Simulation summary

Formula & Symmetry & Case & Method & Remark & Result \\
\hline
C5GeSi4 & Cm, #8 & at 12 GPa & PBE & - & largest Si–ligand distance in the first coordination shell 1.878 Å; volumetric change -5.098 % \\
F12GaRb4Ta & P-3m1, #164 & - & PET-MAD-S 1.6 (machine-learned potential) & - & mean atomic volume 17.0 Å3/atom \\
BCsF6Ni & Imma, #74 & - & r2SCAN & - & net spin moment 0.00 μ_B/atom \\
Mn2Na7O6Rb & C2/m, #12 & - & r2SCAN & - & max. atomic spin moment m_s 4.280 Bohr magnetons \\
CrN2Zr & P4/mmm, #123 & - & PBEsol & - & mean atomic volume 10.5 Å3/atom \\
double perovskite Ba2IrLaO6 & R-3, #148 & +1.2% biaxial strain in the (0001) plane & rSCAN & - & net spin moment 0.20 μ_B/atom \\
NbWS4 & P-6m2 & -1% uniaxial strain along [11-20] & PBE+D3(BJ) & - & mean atomic volume 17.9 Å3/atom \\
Cd3HgTe4 & Pm, #6 & +3% uniaxial strain along [010], other dimensions held & PBE & - & mean NN distance 2.878 Å; distance from cadmium to the closest atom in its first coordination shell 2.873 Å; largest Cd–ligand distance in the first coordination shell 2.898 Å \\
WPtSe4 & P3m1 & - & GFN1-xTB (tight binding) & - & mean atomic volume 18.1 Å3/atom \\
As2Ga6P3Sb & Cm, #8 & +2% biaxial strain in the (010) plane & PBEsol & - & a-axis lattice constant 13.46 Å; cell parameter along the b axis 3.937 Å; c-axis lattice parameter 11.47 Å; density ρ 4.730 g cm⁻³; mean NN distance 2.419 Å; distance from phosphorus to the closest atom in its first coordination shell 2.372 Å \\
Cu2ZnSnSe4 & Fmm2 & - & LDA & - & E − E(I-4 ordering) 4.291 meV per atom \\
BaCaCr2O6 & P4/mmm, #123 & - & MACE-MPA-0 (machine-learned potential) & not the ground state & bulk modulus B_0 141 GPa \\